Simulation summary

baddeleyite-type HfO2, Fe replacing Hf, overall spin moment 6 μB when the defect charge is +2, 5 μB when it is +1 by hybrid DFT (HSE06) (remark: the same atoms are lower as another defect; the spin is unsure) => ΔQ in the one-dimensional configuration coordinate diagram (+2/+1) 3.01 amu^½ Å, largest atomic displacement between the +2 and +1 charge states 0.16 Å
loss of one O atom from adsorbed CH3C(CH2)O to the Mo(110) surface, leaving CH3CCH2* and O* by harmonic transition-state theory on optB88-vdW//rev-vdW-DF2 (remark: the same calculation in rev-vdW-DF2 missed its lab check on barriers) => log₁₀ of the forward rate constant k_f (s⁻¹) at 200 °C 7.1, log₁₀ of the forward rate constant k_f (s⁻¹) at 300 °C 8.2, log₁₀ of the forward rate constant k_f (s⁻¹) at 400 °C 9.0, log10 of the site-normalized backward rate constant in s⁻¹ at unit coverages, 300 °C -5.6
Ag at the symmetric tilt GB in hcp Ru with boundary plane (10-12) and tilt axis [1-210], Ru-site substitution, solute areal density 2.92 nm⁻² by DFT (r2SCAN) => shortest silver-ruthenium distance 2.60 Å, Bader-analysis charge state of the silver solute (negative = electrons gained) -0.06 e, GB expansion along the plane normal, referenced to the clean GB 0.09 Å
the product complex of the gas-phase ligand exchange HfCl4 + Si2H6 → HfHCl3 + SiH3SiH2Cl, singlet by ωB97X-D3(BJ) => entropy with respect to the infinitely separated reactants (298 K, 1 bar) -154.2 J/(mol K), Hf···Si separation in the additional bonding contact between the reactants 3.22 Å, Mayer bond order for the additional inter-reactant Hf-Si bond 0.18, Hf···H separation in the additional bonding contact between the reactants 2.25 Å, Mayer bond order for the additional inter-reactant Hf-H bond 0.17, Hirshfeld fragment charge (first reactant) -0.09 e
palladium cluster (n = 5) on a bare TiN(111) substrate with an titanium-terminated surface, prior to any reaction with the substrate by DFT-PBEsol (remark: the same calculation in r2SCAN+rVV10 missed its lab check; includes a change of the slab's own moment; a larger cell may hold a lower, longer shape; the slab's magnetism may be an artefact) => energy of the heaped or upright form less the flat-lying form 2.51 eV
*SiCl2SiCl3 → *SiCl3 + *SiCl2 on the Si-terminated (10-12) facet of TaSi2 by harmonic transition-state theory on rev-vdW-DF2 (remark: this method missed its lab check on barriers) => log₁₀ of the forward rate constant k_f (s⁻¹) at 200 °C 6.6, log₁₀ of the forward rate constant k_f (s⁻¹) at 300 °C 7.6, log₁₀ of the forward rate constant k_f (s⁻¹) at 400 °C 8.3, log10 of the site-normalized backward rate constant in s⁻¹ at unit coverages, 300 °C 4.4
amorphous InGaZnO4 generated with a cooling rate of 270 K/ps, O atom (bonded to 2 In and 2 Zn; 2.97 Å from the defect) at an O vacancy holding two H (charge 0; as two H on metals; the missing O was bonded to 2 In and 1 Ga; nearest metals Ga at 1.8 Å, In at 2.3 Å, Zn at 2.8 Å, In at 2.9 Å and Zn at 3.5 Å) by DFT (r2SCAN) (remark: such values missed their lab check; a learned potential made the glass; includes a lasting rearrangement of the glass) => NQCC C_Q for ¹⁷O -1.91 MHz, quadrupole asymmetry parameter η 0.63
additional sodium atom in the amorphous Y2O3 matrix, charge state +1, ground-state site in each structural model, averaged over models by DFT (r2SCAN) (remark: this method missed its lab check; a learned potential made the glass) => distance between Na and the closest atom 2.17 Å
clean Co(0001), Mo(C6H6)2 adsorbed, 0.84 nm² supercell by rev-vdW-DF2//r²SCAN+rVV10 (remark: this method missed its lab check on desorption; a structure isn't fully relaxed; crowded by its periodic images; the adsorbed molecule has a nearly broken bond) => non-dissociative adsorption energy (negative if bound) -2.17 eV
(100) surface of δ-ZnCl2, reaction Zn(C2H5)2* → Zn vacancy + Zn(C2H5)2(g) at a top Zn atom (originally bonded to 4 Cl), 1.82 nm² surface cell by rev-vdW-DF2//r²SCAN+rVV10 (remark: not checked against measurements; a state may be metastable) => ΔE_des of the etch product 1.21 eV
gas-phase protolysis Cu(iPr-amd) + HCl → CuCl + HiPr-amd, HiPr-amd: N,N'-diisopropylacetamidine, iPr-amd: N,N'-diisopropylacetamidinate by ωB97X-D3(BJ) => bond length r(Cu–N) (reactant 1, reacting bond) 2.02 Å, Mayer's bond order for the reacting copper-nitrogen bond in the first-listed reactant 0.97, Hirshfeld charge of Cu in the first reactant 0.36 e, length of the reacting H–Cl bond in the second reactant 1.28 Å, Mayer bond order of the second reactant's reacting hydrogen–chlorine bond 0.99
O vacancy in the vicinity of the a-InGa3Zn2O8/a-Al2O3 interface, 2.4 Å deep in the a-InGa3Zn2O8 layer measured from interface 1, bonded to 2 Ga and 2 Zn by hybrid DFT (HSE06) (remark: one site in one model; the glass itself may hold the carrier; includes a wider rearrangement of the stack; not converged with the cell's size; a lower structure may be missing; this method missed its lab check; includes rebonding) => ΔQ = (Σ m_i ΔR_i²)^½ between charge states +2 and 0 29.1 amu^½ Å